Calculated properties

| compound | symmetry | case | functional | remark | result |
|---|---|---|---|---|---|
| one Rh atom on free-standing monolayer 1H-MoS2 with a 21.8° tilt boundary of pentagons and heptagons, with S-S bonds | - | at the transition state for passing through | r2SCAN+rVV10 | the spin state depends on the k-mesh | local magnetic moment on the Rh atom from Hirshfeld partitioning 0.27 Bohr magnetons; total magnetization 3 Bohr magnetons |
| Si-terminated PtSi(011) slab (axes b < a < c) carrying adsorbed SiHCH₃ | - | - | rev-vdW-DF2 | this method missed its lab check | E_f [CH₄(g)/SiH₄(g)/H₂(g) reference] -0.38 eV |
| Si solute at the fcc Ir Σ3 (111)[11̄0] STGB (coherent twin) | - | substituting for Ir, 1.3 solute atoms per nm² | r2SCAN + Landauer transport | this method missed its lab check on pure metals' clean boundaries; may not be converged | solute-induced increase in specific grain boundary resistance 0.109 fΩ m²; RA product 0.207 fΩ m²; ⟨R⟩, average electron reflection probability 28.1 %; G/A (Landauer) 1.360 ×10¹⁵ S/m² |
| GaNi₃ | #221 | (111) coherent twin boundary | DFT-r2SCAN | rough | expansion normal to the fault plane -0.02 Å |
| Au | #225 | Hᵢ center, another low site, H next to 3 Au, 1.73 Å from the nearest ideal Au site | DFT-r2SCAN | - | energy quantum of the softest of the three localised hydrogen vibrations with the host held fixed 50 meV; second-lowest of the three local vibrational mode energies of H (host atoms fixed) 109 meV; highest H vibrational frequency ħω in the rigid-lattice approximation 109 meV |
| HNMe2 adsorbed on β-Si3N4(0001) with 6.0 OH and 6.0 NH per nm² | - | coverage 0.67 per nm², intact | HSE06-D3//r2SCAN+rVV10 | not checked against measurements; the surface is metastable, as it has a lower form | adsorption energy, negative when adsorption is favourable -0.85 eV |
| ferroelectric Pca2_1 HfO₂(001) film sandwiched between N-terminated NbN(111) electrodes under short-circuit conditions | - | 8 cation planes thick, rock-salt NbN strained to fit the film, abrupt single-domain model, polarization counted from cubic fluorite, at the interface that the polarization points toward | r2SCAN+rVV10 | not checked against measurements; an electrode reconstructed; the film reconstructed here | Hf(film)–Nb(electrode) contacts per unit interface area 19.1 per nm²; shortest contact distance between film Hf and electrode Nb atoms 3.06 Å; mean interfacial bond length between film Hf and electrode Nb 3.48 Å |
| wurtzite GaN | - | Cr_Ga center, net spin 2 μB at charge +1 and 3 μB at charge 0 | HISS | this method missed its lab check | (0/+1) defect level above the top of the valence band 2.00 eV; donor ionization energy (0/+1) 2.06 eV |
| self-standing TiO₂(100) film of 6 cationic layers derived from the bulk brookite structure | - | indexed on a 9.2 × 5.4 × 5.1 Å cell, with 1 × (O replaced by NH) on each face per 28 Å² cell | r2SCAN+rVV10 | the same calculation in HSE06 missed its lab check; sensitive to the arrangement of H; the k-mesh can miss a band edge | E_vac − E_VBM(bulk) averaged over both surfaces 6.96 eV |
| NiCl₂ surface with (101̄4) orientation | - | reaction Ni* + 2 Cl* + HI(g) → Ni vacancy + NiClI(g) + HCl(g) at a top Ni atom (originally bonded to 5 Cl), 1.44 nm² cell | HSE06-D3(BJ)//r2SCAN+rVV10 | r2SCAN+rVV10 missed its lab check on which materials etch | overall reaction energy, normalized per atom removed 3.07 eV |
| electron-impact dissociative attachment of GeCl₂I₂ gas forming GeClI₂ and Cl⁻ | - | - | r2SCAN-D4//ωB97X-D3(BJ) | not checked against measurements | 0 K thermochemical threshold energy -0.10 eV |
| Os on Pt's site in free-standing monolayer 1T-PtSe2 | - | - | rev-vdW-DF2 | not checked against measurements | formation energy when neutral (from hcp Os and fcc Pt) 1.96 eV |
| the gas-phase reaction [BMe2(OAc)]2 → 2 BMe2(OAc) | - | - | ωB97M-V//PBE0-D3(BJ) | not checked against measurements | ΔH_298K of dissociation 59.7 kJ mol⁻¹; G(products) − G(reactants) at 298 K and 1 bar 0.0 kJ mol⁻¹; G(products) − G(reactants) at 500 K and 1 bar -43 kJ mol⁻¹; G(products) − G(reactants) at 700 K and 1 bar -84 kJ mol⁻¹ |
| α-cristobalite SiO₂ (101) with silanol number αOH = 4.9 nm⁻² (single silanols) | - | S atom (in Cl3HMoS; bonded to H and Mo) of the adsorbed product of the step O-MoCl4* + H2S → O-MoCl3(SH)* + HCl (earlier: MoCl5 binds at O-H and loses Cl as HCl), coverage 0.61 per nm² | r2SCAN ΔSCF on r2SCAN+rVV10 geometries | not checked against measurements; the product may have lower forms | S 2p3/2 XPS peak shift in binding energy, referenced to S with 2 bonded H neighbours in H₂S vapour -1.19 eV; S 2p3/2 XPS shift due to initial-state effects, relative to S with 2 bonded H neighbors in H₂S vapor 1.11 eV; final-state term of ΔBE(S 2p3/2) vs. gas-phase H₂S (reference S bonded to 2 H) -2.30 eV |
| the gas-phase reaction Mg(OMe)2 → MgH(OMe) + HCHO | - | - | transition-state theory on r2SCAN-D4//PBE0-D3(BJ) | not checked against measurements; the saddle lies below the separated products | common logarithm of the unimolecular rate coefficient in the high-pressure limit (s⁻¹), 200 °C -4.3; common logarithm of the unimolecular rate coefficient in the high-pressure limit (s⁻¹), 300 °C -0.5; common logarithm of the unimolecular rate coefficient in the high-pressure limit (s⁻¹), 400 °C 1.8 |
| elementary step *Al(N(CH₃)₂)2F → *Al(N(CH₃)₂)F + *N(CH₃)₂ over the Al-terminated RuAl (100) facet | - | - | harmonic transition-state theory on r2SCAN+rVV10//rev-vdW-DF2 | the same calculation in rev-vdW-DF2 missed its lab check on barriers | log₁₀ of the forward rate constant kf (s⁻¹) at 200 °C -2.3; log₁₀ of the forward rate constant kf (s⁻¹) at 300 °C 0.5; log₁₀ of the forward rate constant kf (s⁻¹) at 400 °C 2.5; log10 of the site-normalized backward rate constant in s⁻¹ at unit coverages, 300 °C 12.2; log10 of the fraction of gas-phase collisions with the surface that lead to reaction at 300 °C 0.0 |
| clean TiN(100) slab | - | C atom (in C4F6; bonded to 2 F and 2 C; one of 2 alike) of reacted octafluorocyclobutane (split into C4F6 (on Ti) and 2 × F (on Ti)), coverage 0.86 per nm² | r2SCAN on r2SCAN+rVV10 geometries | other products may be lower | Bader effective charge of carbon in the ground state 1.23 e; Bader charge on core-ionised C, counting the hole's positive charge 0.16 e; increase in the adsorbate's Bader electron population with the core hole (an overestimate of the charge transfer) 0.80 |
| gaseous AsH(CF3) | - | name: hydrido(trifluoromethyl)arsenic | binary-encounter-Bethe (BEB) theory on Hartree-Fock orbitals with an ωB97M-V threshold | not checked against measurements | maximum total EI cross section 7.75 Å²; energy of the electron-impact ionisation cross-section maximum 94 eV |
| second transition state in the aqueous cleavage of the Si-N bond of Si(OH)-NH at a corner of the cage Si4(NH)6, whose other corners bear H (a cluster model of silicon nitride) by F⁻ | - | 3 further explicit waters, etchant at 1 mol/L, associative path; at this point: H transfer | ωB97M-V/SMD//B3LYP-D4 | - | Si–N(leaving group) Wiberg bond index 0.48; IAO charge on the central Si atom 1.77 e; q_IAO(leaving N) -1.04 e |
| NbSi2 | P6222 | free-standing 0.22 nm thick (0001) film, 1 atomic layer | PBEsol on rescaled r2SCAN geometries | this method missed its lab check on elements' work functions | WF 4.71 eV |
| Si(100)-(2×1) with two H per dimer, one on each dimer atom | - | reaction Si-H* + MoO2Br2 → Si-Br* + MoHO2Br, 1.18 nm² cell, gas at 10 Pa | transition-state theory on r2SCAN+rVV10 | this method missed its lab check on sticking probabilities; with estimated vibrations | log10 of the pre-exponential factor for the reaction from the adsorbed state in s⁻¹ at 250 °C 12.0; log10 of the first-order rate constant for reaction of the adsorbed species, in s⁻¹, at 250 °C 2.3 |
| amorphous In-Ga-Zn oxide (In:Ga:Zn = 5:1:3) | - | In atom (bonded to 5 O; to 6 O without the defect; 3.88 Å from the defect) at an O vacancy holding two H (charge 0; as two H on metals; the missing O was bonded to 3 In and 1 Zn; nearest metals In at 1.9 Å, In at 2.5 Å, In at 2.5 Å, Zn at 2.6 Å and In at 3.6 Å) | LAK on r2SCAN geometries | such values missed their lab check, which had only other elements; a learned potential made the glass | quadrupole coupling constant C_Q of ¹¹⁵In -321 MHz |
| zinc-blende GaAs | F-43m | F on As's site, in its lowest form at each charge | DFT-r2SCAN | - | (0/+2) defect level above the top of the valence band 0.28 eV; dε(+2/0)/dP, referenced to the VBM -67 meV/GPa; shift per unit pressure of the (+2/0) trap depth measured from the conduction band edge, EC − ET 178 meV/GPa |
| clean Cu(111) surface | - | N atom (bonded to 3 Si, and to Cu of the surface) of intact adsorbed trisilylamine, coverage 1.14 per nm² | r2SCAN ΔSCF on r2SCAN+rVV10 geometries | not checked against measurements | ΔEB(N 1s) relative to N bound to 3 Si in SiH₃(NSi₂H₆)(g), with the adsorbate-free work function φ added to the Fermi-referenced EB -1.19 eV; N 1s binding-energy shift excluding final-state relaxation, with the pre-adsorption surface work function added (reference: N bonded to 3 Si in gas-phase SiH₃(NSi₂H₆)) 1.45 eV; screening contribution to the N 1s binding energy shift with respect to N bound to 3 Si in gaseous SiH₃(NSi₂H₆), with the work function of the adsorbate-free surface added -2.64 eV |
| Ti(C₂H₅)F₃_ad → Ti(C₂H₄)F₃_ad + H_ad on Al-terminated γ-TiAl (110) | - | - | optB88-vdW//rev-vdW-DF2 | the same calculation in rev-vdW-DF2 missed its lab check; the barrier may be too low, as DFT didn't follow the whole path | energy barrier for the surface reaction from the adsorbed initial state 0.74 eV |
| sinoite (Si₂N₂O) | - | (V_N + V_Si) complex, charge +1, spin 1, about C1 symmetry, nucleus: O with 2 Si at 1.62 to 1.63 Å, 2.62 Å from the atom with the most spin | r2SCAN on HSE06 geometries | in a test radical the isotropic part was over 25% off the all-electron value | isotropic ¹⁷O HFCC -4.11 MHz; electron–nuclear dipolar coupling constant T for ¹⁷O (A∥ = A_iso + 2T) -4.38 MHz |
| hydroxylated wz-ZnO(101̄0) (surface densities in nm⁻²: terminal OH 3.0, bridging OH 3.0, H₂O 3.0) | - | band of the symmetric O-H stretch of hydrogen-bonded OH2 bonded to Zn (4 modes per cell), 1.3 nm² cell | rev-vdW-DF2 | - | mean bond length ⟨r⟩ of the stretching bonds 1.016 Å |
| reaction Ru(acac)2(CO)2(g) + 6 (CH3)2NNH2(g) → Ru(s) + 6 CH3NCH2(g) + 6 HCN(g) + 6 CO(g) + 13 H2(g) | - | acac: acetylacetonate | ωB97M-V with measured sublimation enthalpies | this method missed its lab check | ΔrH(298 K) 13.67 eV |
| adsorbed C₆H₆ on the (111) surface of molybdenum | - | 1.55 nm² cell | optB88-vdW//rev-vdW-DF2 | not checked against measurements | adsorption energy per adsorbate averaged over the adlayer, 0.6 per square nanometre, negative if bound -1.77 eV; adsorption energy per adsorbate averaged over the adlayer, 1.3 per square nanometre, negative if bound -1.81 eV; adsorption energy per adsorbate averaged over the adlayer, 1.9 per square nanometre, negative if bound -1.86 eV; adsorption energy per adsorbate averaged over the adlayer, 2.6 per square nanometre, negative if bound -1.53 eV |
| clean Ge(100)-p(2×2) surface with buckled dimers | - | etch step PF3(g) → F (on 1 Ge) + PF2 (on 1 Ge) (PF3 breaking its P-F bond), 1.28 nm² cell | r2SCAN+rVV10 | - | change in outward dipole moment per cell from the initial surface to the transition state -0.09 e Å; q_Hirshfeld(reacting Ge, TS) -0.04 e; q_Hirshfeld(reacting P, TS) 0.39 e; q_Hirshfeld(reacting F, TS) -0.17 e; change in surface-normal dipole per cell with products adsorbed vs. the pre-reaction surface (outward positive) -0.27 e Å |
| gaseous InCl3 | - | name: indium trichloride | CCSD(T)//ωB97X-D3(BJ) | not checked against measurements | IP_vert 11.93 eV; adiabatic IP 11.11 eV; vertical electron affinity EA_v 1.13 eV; adiabatic EA 2.40 eV; negative-ion vertical detachment energy 3.47 eV |
| extra Al atom in borosilicate glass with four B to 15 Si | - | Fermi level at mid-gap | r2SCAN+rVV10 on r2SCAN geometries | not checked against measurements; the glass is a bond-switching model | charge state with the lowest formation energy 1 e |